With DFT (r2SCAN), we obtain for a CoIr2Te6(201) slab (space group No. 12) a work function Φ of 5.07 eV.